alpha-GaN, Ga-site vacancy neighboring substitutional Mn on the Ga site, charge -3, spin 2, about Cs symmetry, nucleus: Ga with 4 N at 1.92 to 1.96 Å, 3.24 Å from the atom with the most spin, mean of 2 alike / DFT-HSE06 (remark: may be spin-contaminated; the isotropic part lacks core polarization) / Fermi contact term for ⁶⁹Ga: 10.7 MHz / dipolar hyperfine coupling T(⁶⁹Ga) (A∥ = A<sub>iso</sub> + 2T): 0.63 MHz
ZB GaAs, Ti interstitial defect, charge +1, spin 3/2, about Td symmetry, nucleus: Ga with 4 As at 2.45 to 2.46 Å, 6.21 Å from the atom with the most spin, mean of 12 alike / r2SCAN on HSE06 geometries (remark: the isotropic part lacks core polarization; in a test radical the isotropic part was over 25% off the all-electron value) / Fermi contact term for ⁶⁹Ga: 3.21 MHz / dipolar hyperfine coupling T(⁶⁹Ga) (A∥ = A<sub>iso</sub> + 2T): 0.13 MHz
β-Ga<sub>2</sub>O<sub>3</sub> (C2/m, No. 12), substitutional Pd on the Ga site, charge -1, spin 1, on the Ga site with 6 O at a mean 2.00 Å, about Cs symmetry, nucleus: Ga with 4 O at 1.84 Å, 3.29 Å from the atom with the most spin / PBEsol on HSE06 geometries (remark: the isotropic part lacks core polarization) / Fermi contact term for ⁶⁹Ga: -6.08 MHz / dipolar hyperfine coupling T(⁶⁹Ga) (A∥ = A<sub>iso</sub> + 2T): -0.41 MHz